Calculated properties

We ran HSE06 on r²SCAN geometries on an O atom (neighbours Ga at 1.85 Å (which has 4 O), Ga at 1.90 Å (4 O), In at 2.08 Å (5 O); 2.53 Å from the defect) at an O vacancy holding one H (charge +1; as H on metal; the missing O was bonded to 1 In and 2 Ga; nearest metals Ga at 1.5 Å, Ga at 2.0 Å, In at 2.5 Å, In at 3.2 Å and Ga at 3.6 Å) in amorphous InGaZnO<sub>4</sub> cooled from the melt at 3 K/ps (remark: such values missed their lab check; a learned potential made the glass; includes a lasting rearrangement of the glass) and found that its ¹⁷O quadrupolar coupling constant C_Q is 6.49 MHz and its electric-field-gradient (EFG) asymmetry η is 0.73.
We ran ωB97M-V/SMD//B3LYP-D4 on Si-O bond breaking by HF(aq) in SiO<sub>2</sub> modeled as a Si(OH)<sub>3</sub>-OSiH<sub>3</sub> cluster (3 further explicit waters, etchant at 1 mol/L, associative path) (remark: this method missed its lab check) and found that its ΔG(separated reactants → reactant complex) at 25 °C is 18.7 kJ/mol, its Gibbs free energy of the first transition state (Si-F bond formation and 2 H transfers) relative to the separated reactants at 25 °C is 56.7 kJ/mol, its free energy of intermediate 1 (adduct) at 25 °C with respect to the separated reactants is 36.4 kJ/mol, its Gibbs free energy of the second intermediate (adduct) relative to the separated reactants at 25 °C is 40.4 kJ/mol and its G(product complex) − G(separated reactants) at 25 °C is 11.7 kJ/mol.
When interstitial H near the interface of amorphous HfO2 on amorphous In3GaZn2O8 (3.0 Å into the amorphous In3GaZn2O8 from interface 1, bonded to 1 O at charge +1, bonded to 2 O at charge -1) is calculated with HSE (remark: one site in one model), the total spin magnetic moment (q = +1) is 0.00 Bohr magnetons, the shortest bond distance from the H atom, to a neighbouring O, charge state +1 is 1.016 Å and the IAO atomic charge of H for the defect in charge state +1 is 0.36 e.
When an isolated As⁰–Rb⁰ atom pair (lowest electronic state found, relative to the separate atoms) is calculated with scalar-relativistic CCSD(T) (remark: not checked against measurements), the interatomic potential at 0.4 Å is 3710.9 eV, the interatomic potential at 0.45 Å is 2644.9 eV, the interatomic potential at 0.5 Å is 1948.5 eV, the interatomic potential at 0.6 Å is 1097.1 eV, the interatomic potential at 0.7 Å is 613.9 eV and the interatomic potential at 0.8 Å is 368.5 eV.
When a silicon vacancy defect in sinoite (disilicon dinitride oxide) (charge 0, atom: N with 2 N at 1.30 to 1.33 Å, part of the defect) is calculated with r²SCAN ΔSCF (remark: such values missed their lab check; less sure, as charge may have moved towards the hole), the N 1s core-level shift relative to the perfect crystal is 3.83 eV and the screening contribution to the N 1s binding-energy shift with respect to the pristine crystal is -0.93 eV.
We ran LDA on r²SCAN geometries on the intrinsic stacking fault (ISF) on (111) in zinc(II) sulfide (ZnS) (F-43m) (remark: the same calculation in r2SCAN missed its lab check) and found that its planar fault energy is 16.3 mJ/m².
When the formation of InFCl(OH)(H<sub>2</sub>O) and In(OH)<sub>3</sub>(H<sub>2</sub>O) from HCl and In(OH)<sub>2</sub>(OInF(OH)(H<sub>2</sub>O))(H<sub>2</sub>O) in aqueous solution (undissociated molecules at 1 mol/L in pure water, no explicit solvent) is calculated with LC-ωPBE-D3(BJ)/SMD//B3LYP-D4 (remark: checked against only a few measurements), the change in Gibbs energy on reaction at 25 °C is -46.8 kJ/mol.
We ran r²SCAN+rVV10 on the reaction Si-O + H2O → Si-OH + H-O of one molecule with one Si-O bond in porous organosilicate glass (SiCOH) with a CH3:Si ratio of 2:3 (Si<sub>27</sub>C<sub>18</sub>O<sub>45</sub>H<sub>54</sub> model) (at one 1.61 Å bond picked for a low transition state, with the attacked Si bonded to 4 O, and the leaving O to 2 Si at an angle of 148° to the bond, at the transition state) (remark: the glass is a bond-switching model) and found that its magnitude of the imaginary frequency with all other glass atoms fixed is 907 cm^-1, its distance between the attacked Si and the leaving O is 1.91 Å, its interatomic distance from the attacked Si center to the O of the reacting molecule is 1.80 Å, its distance between the O of the molecule and the transferred H is 1.18 Å and its distance of the transferred hydrogen atom from the leaving oxygen atom is 1.25 Å.